Simulation summary

crystal	space group	system	theory	density of states within about 0.2 eV of the Fermi level [states/eV per atom]
NbZrO$_{4}$	#115	-	r2SCAN	0.647
NbTa$_{2}$TiC$_{4}$	#10	+1.5% equibiaxial strain in (001)	r2SCAN+rVV10	0.336